DFT results

Crystal & Symmetry & Case & Theory & Electron affinity [eV] \\
\hline
Bi$_{2}$Ga$_{4}$O$_{9}$ & Pbam, #55 & (010)-oriented surface, terminated by Bi (out of BiGa), with 2 O, Ga (out of BiGa), O, O, Ga$_{2}$O, O, O, BiGa, 2 O, 2 O, BiGa and O beneath, from the bulk band edges & hybrid DFT (HSE06) & 2.5 \\
K$_{3}$O(NO$_{2}$) & I4cm, #108 & (110)-oriented surface, O-terminated, with K$_{2}$O$_{2}$N$_{2}$ beneath, from the bulk band edges & DFT (r2SCAN) & 2.5 \\
CuBSeS & Cc, #9 & (20$\bar{1}$)-oriented surface, CuS-terminated, with B beneath, from the bulk band edges & DFT (r2SCAN) & 3.4 \\
cubic CaTiO3 & Pm-3m & (210) surface, ending in half a plane of CaO over TiO2, from the bulk band edges & DFT (r2SCAN) & 3.8 \\
BaLaAuTe$_{2}$S & Cmcm, #63 & (011)-oriented surface, Au-terminated, with Te beneath, from the bulk band edges & r2SCAN+rVV10 & 4.1 \\
Nb$_{2}$Ru$_{3}$Ge$_{2}$ & R3m, #160 & (10$\bar{1}$4)-oriented surface, terminated by half a layer of Ru, with NbGe beneath, from the bulk band edges & hybrid DFT (HSE06) & 3.6 \\
ZnAl$_{4}$O$_{7}$ & C2/c, #15 & (100)-oriented surface, terminated by half a layer of ZnO, with AlO$_{2}$ beneath, from the bulk band edges & hybrid DFT (HSE06) & 2.5 \\
Mg3HgTe4 & P-43m & (210) surface, ending in Hg (out of MgHg) over half a plane of Te, half a plane of Mg and 2 Te, from the bulk band edges & r2SCAN+rVV10 & 4.1 \\
MgZr$_{2}$O$_{5}$ & Cmcm, #63 & (001)-oriented surface, terminated by half a layer of MgO, with O beneath, from the bulk band edges & DFT (r2SCAN) & 1.5 \\
Ba$_{2}$ZnSb$_{2}$ & Ibam, #72 & (110)-oriented surface, Ba-terminated, with Sb beneath, from the bulk band edges & r2SCAN+rVV10 & 2.1 \\
Cs$_{2}$AgSbCl$_{6}$ double perovskite & Fm$\bar{3}$m, #225 & (100)-oriented surface, terminated by half a layer of Cs$_{2}$Cl$_{2}$, with AgSbCl$_{4}$ beneath, from the bulk band edges & r2SCAN+rVV10 & 2.5 \\
Sr4Zn3F14 & P-62m & (10-10) surface, ending in F over Sr2ZnF4, from the bulk band edges & hybrid DFT (HSE06) & 1.4 \\